Computed values

Ba4ZnSi3 in Pmm2, (001) surface
functional: r2SCAN meta-GGA
surface energy: 0.24 J/m²

K3SbS4(310) surface in I-43m
functional: r2SCAN meta-GGA
remark: perhaps lowered by a distortion
surface energy: 0.40 J/m²

TiSn2O6 in P42/mnm, (210) surface
functional: r2SCAN meta-GGA
remark: may be polar
surface energy: 1.40 J/m²

Al3FeLu2(10-11) surface in R-3m
functional: r2SCAN meta-GGA
surface energy: 1.58 J/m²

Ti2K2O5(111) surface in C2/m
functional: r2SCAN meta-GGA
surface energy: 0.55 J/m²

CaLiSb(210) surface in Pnma
functional: r2SCAN+rVV10
surface energy: 0.78 J/m²

BeZnSi2N4(101) surface in I-4
functional: r2SCAN meta-GGA
remark: may be polar
surface energy: 3.00 J/m²

BaHfB2O6(0001) surface in R-3c
functional: r2SCAN meta-GGA
surface energy: 0.73 J/m²

Fe3MnZr2(11-22) surface in P63/mmc
functional: r2SCAN meta-GGA
surface energy: 2.23 J/m²

H3OI(0001) surface in R3m
functional: r2SCAN+rVV10
surface energy: 0.16 J/m²

AlYSe3(101) surface in Pm
functional: r2SCAN+rVV10
surface energy: 0.52 J/m²

BeMgSi2P4(100) surface in I-4
functional: r2SCAN+rVV10
surface energy: 1.09 J/m²

BaSrTi2O6 in P4/mmm, (101) surface
functional: r2SCAN+U
surface energy: 1.25 J/m²

Sc6BiS4(131) surface in Cmcm
functional: r2SCAN meta-GGA
remark: perhaps lowered by a distortion
surface energy: 0.82 J/m²

C2Te2F6(021) surface in P21/c
functional: r2SCAN+D4
surface energy: 0.09 J/m²

cubic Laves phase Mg2Th(211) surface
functional: r2SCAN meta-GGA
surface energy: 1.05 J/m²